DFT results

slab model of the orthorhombic Pca21 Hf₀.₅Zr₀.₅O₂ (001) surface (free-standing, 6 cation layers), polar axis c, Hf and Zr in alternate planes, with 1 × (O replaced by N on the positive face and O replaced by F on the negative face) per 26 Å² cell by PBEsol on r2SCAN+rVV10 geometries (remark: not checked against measurements; rough, as the bare film leaves this phase) -> energy change from the bare film (per pair of charges put on the faces, taking up HF and NH3 and giving off H2O, negative if favorable) 1.854 eV
slab model of the orthorhombic Pca21 ZrO₂ (001) surface (free-standing, 6 cation layers), polar axis c, with 1 × (O added as a peroxide) on each face per 27 Å² cell, faces named by its polarization as cut by PBEsol on r2SCAN+rVV10 geometries (remark: not checked against measurements; the film left that phase as it relaxed, and what it became depends on the search; rough, as the bare film leaves this phase) -> adsorption energy per O atom as peroxide, relative to the bare film and O₂ (negative if favorable) -0.263 eV
slab model of the orthorhombic Pca21 HfO₂ (001) surface (free-standing, 2 cation layers), P ∥ c, OH⁻(ads) on the P+ face and H⁺(ads) on the P− face, 1 of each per 26 Å² cell by r2SCAN+rVV10 (remark: not checked against measurements; rough, as the bare film leaves this phase) -> ΔE per surface charge pair added by H₂O uptake, vs. the bare slab (negative if favorable) -0.903 eV